Simulation summary

| Formula | Method | Isotropic ¹³C HFCC at C1 [MHz] | Nuclear spin memories per defect | Ramsey dephasing time [µs] |
|---|---|---|---|---|
| NV⁻ in diamond (ε = (0, 0, +1)%, [¹³C] = 2.5%) | PBE (216 sites) and PyCCE | 119 | 0.883 | 0.587 |